With r²SCAN, we obtain for SrAu4Zn2 [I4/mmm, No. 139] a mean imaginary dielectric constant ε₂ due to interband transitions at wavelengths of 800 to 2500 nm of 30.
Calculations on Sc6Ge2PS3 [C2/m] with r²SCAN yield a mean imaginary dielectric constant ε₂ due to interband transitions at wavelengths of 800 to 2500 nm of 10.
With r2SCAN+rVV10, we obtain for ordered Sr0.5Ca0.5AuBi [P-3m1, No. 164] a mean imaginary dielectric constant ε₂ due to interband transitions at wavelengths of 800 to 2500 nm of 10.
Calculations on Pt2ScO6 [P-31m, No. 162] with r²SCAN yield a mean imaginary dielectric constant ε₂ due to interband transitions at wavelengths of 800 to 2500 nm of 3.6.
With r²SCAN, we obtain for Zr2ZnN [R-3m] a mean imaginary dielectric constant ε₂ due to interband transitions at wavelengths of 800 to 2500 nm of 25.
Calculations on HfNb4Sb4 [I4/m, No. 87] with r²SCAN yield a mean imaginary dielectric constant ε₂ due to interband transitions at wavelengths of 800 to 2500 nm of 33.
With r²SCAN, we obtain for LaIr2Ge2 [I4/mmm, No. 139] a mean imaginary dielectric constant ε₂ due to interband transitions at wavelengths of 800 to 2500 nm of 19.
With r²SCAN, we obtain for HfOsAs [P-62m, No. 189] a mean imaginary dielectric constant ε₂ due to interband transitions at wavelengths of 800 to 2500 nm of 27.
With r²SCAN, we obtain for Ta4CoCu [P4/mcc, No. 124] a mean imaginary dielectric constant ε₂ due to interband transitions at wavelengths of 800 to 2500 nm of 45.
Calculations on Hf3GeP2 [Immm, No. 71] with r²SCAN yield a mean imaginary dielectric constant ε₂ due to interband transitions at wavelengths of 800 to 2500 nm of 21.
Calculations on Nb2Ru5Ir [Pbam, No. 55] with r²SCAN yield a mean imaginary dielectric constant ε₂ due to interband transitions at wavelengths of 800 to 2500 nm of 48.
Calculations on MgCuAu3 [C2/c, No. 15] with r²SCAN yield a mean imaginary dielectric constant ε₂ due to interband transitions at wavelengths of 800 to 2500 nm of 30.
Calculations on LuRh4B4 [I41/acd] with r²SCAN yield a mean imaginary dielectric constant ε₂ due to interband transitions at wavelengths of 800 to 2500 nm of 37.
With r2SCAN+rVV10, we obtain for Sr3Pd2Sb4 [C2/m, No. 12] a mean imaginary dielectric constant ε₂ due to interband transitions at wavelengths of 800 to 2500 nm of 7.4.
Calculations on YCrAl5 [P4/mmm, No. 123] with r²SCAN yield a mean imaginary dielectric constant ε₂ due to interband transitions at wavelengths of 800 to 2500 nm of 21.
Calculations on MgNbPd4 [C2/m, No. 12] with r²SCAN yield a mean imaginary dielectric constant ε₂ due to interband transitions at wavelengths of 800 to 2500 nm of 40.
With r²SCAN, we obtain for Ba2Ni2Cu [Immm, No. 71] a mean imaginary dielectric constant ε₂ due to interband transitions at wavelengths of 800 to 2500 nm of 27.
Calculations on Sc4RuCu2Zn [R-3m, No. 166] with r²SCAN yield a mean imaginary dielectric constant ε₂ due to interband transitions at wavelengths of 800 to 2500 nm of 25.
With r²SCAN, we obtain for NiPd3Ga4 [R3] a mean imaginary dielectric constant ε₂ due to interband transitions at wavelengths of 800 to 2500 nm of 32.
With r²SCAN, we obtain for CoRh4Zn2Ge [P4/mmm, No. 123] a mean imaginary dielectric constant ε₂ due to interband transitions at wavelengths of 800 to 2500 nm of 30.
With r²SCAN, we obtain for RuAg2Zn5 [I4/mmm, No. 139] a mean imaginary dielectric constant ε₂ due to interband transitions at wavelengths of 800 to 2500 nm of 32.
With r²SCAN, we obtain for Ir9In5B4 [P-62m, No. 189] a mean imaginary dielectric constant ε₂ due to interband transitions at wavelengths of 800 to 2500 nm of 30.
With r²SCAN, we obtain for Y3GeS2 [P-3m1, No. 164] a mean imaginary dielectric constant ε₂ due to interband transitions at wavelengths of 800 to 2500 nm of 9.0.
Calculations on Y2NiAl8 [P4/mmm, No. 123] with r²SCAN yield a mean imaginary dielectric constant ε₂ due to interband transitions at wavelengths of 800 to 2500 nm of 23.